Calculated properties

We ran r²SCAN molecular dynamics on the recoil ejection of MoF from the surface of monolayer MoS2 with F substituting for S at 2.9 per nm² (outward-normal kick to the whole MoF group incl. shared ligands, 5 Mo-S and 1 F-Mo bonds to the surface, Mo 1.53 Å below the highest atom, 1.40 nm² cell, 0 K, one trajectory, 14.24 eV recoil) and found that its outward normal displacement Δz of MoF at 10.66 fs is 0.50 Å, its outward normal displacement Δz of MoF at 24.28 fs is 1.02 Å, its outward normal displacement Δz of MoF at 40.89 fs is 1.52 Å, its outward normal displacement Δz of MoF at 59.12 fs is 2.04 Å, its outward normal displacement Δz of MoF at 78.47 fs is 2.58 Å and its outward normal displacement Δz of MoF at 94.81 fs is 3.01 Å.